{"compound": "SiMe3(NHSiMe3) adsorbed on bare monoclinic ZrO2(-111)", "system": "coverage 0.75 per nm², intact", "method": "r²SCAN+rVV10", "remark": "at best metastable, as a reacted form is lower in r2SCAN+rVV10", "shortest adsorbate–surface N–Zr distance [Å]": 2.63, "shortest hydrogen bond donated by the adsorbate's N-H group, H···O distance [Å]": 2.05, "largest change in d(Si–N) from the free to the adsorbed molecule [Å]": 0.054, "largest change in d(N–H) from the free to the adsorbed molecule [Å]": 0.017, "largest change in d(Si–C) from the free to the adsorbed molecule [Å]": 0.015}